{"compound": "tetragonal Al5N4As", "space_group": "I-4m2", "method": "r2SCAN-L", "formation energy [eV/atom]": -1.15}
{"compound": "hexagonal TaTi5", "space_group": "P-62m", "method": "optB88-vdW", "remark": "doubtful: it includes the strain energy of another functional's geometry", "formation energy [eV/atom]": 0.05}
{"compound": "RhCo3Pt2", "space_group": "P2/m", "method": "r2SCAN meta-GGA", "formation energy [eV/atom]": -0.10}
{"compound": "rhombohedral InAl3Zn2O8", "space_group": "R-3m", "method": "AM05", "remark": "doubtful: it includes the strain energy of another functional's geometry", "formation energy [eV/atom]": -2.25}
{"compound": "tetragonal TiZr2Al", "space_group": "P4/mmm", "method": "r2SCAN meta-GGA", "formation energy [eV/atom]": -0.20}
{"compound": "vacancy-ordered double perovskite HfRb2Cl6", "space_group": "Fm-3m", "method": "DFT (PBEsol)", "formation energy [eV/atom]": -2.04}
{"compound": "CaNiCuSi2", "space_group": "I-4m2", "method": "SCAN", "formation energy [eV/atom]": -0.51}
{"compound": "trigonal Be6TeO5", "space_group": "P31m", "method": "r2SCAN meta-GGA", "formation energy [eV/atom]": -2.15}
{"compound": "rhombohedral SnAl2MgO6", "space_group": "R3", "method": "SevenNet-l3i5 (machine-learned potential)", "formation energy [eV/atom]": -2.51}
{"compound": "tetragonal Mo5Ta3", "space_group": "P-4m2", "method": "MS0", "remark": "doubtful: it includes the strain energy of another functional's geometry", "formation energy [eV/atom]": -0.12}
{"compound": "tetragonal AlLiCl4", "space_group": "I-4", "method": "r2SCAN meta-GGA", "remark": "doubtful: it relaxed to a cell whose proportions differ from the given one's by over 8%", "formation energy [eV/atom]": -1.91}
{"compound": "orthorhombic InZn2CdSr", "space_group": "Imm2", "method": "r2SCAN meta-GGA", "formation energy [eV/atom]": -0.29}
{"compound": "rhombohedral LiAg4I5", "space_group": "R-3m", "method": "HSE06 hybrid DFT", "formation energy [eV/atom]": -0.59}
{"compound": "BaRhAl2", "space_group": "R-3m", "method": "PET-OMat-S (machine-learned potential)", "formation energy [eV/atom]": -0.56}
{"compound": "orthorhombic IrRh2V", "space_group": "Ama2", "method": "HSE06 hybrid DFT", "formation energy [eV/atom]": -0.54}
{"compound": "tetragonal Rh3Ta2Y", "space_group": "P4/mmm", "method": "HSE06 hybrid DFT", "formation energy [eV/atom]": -0.66}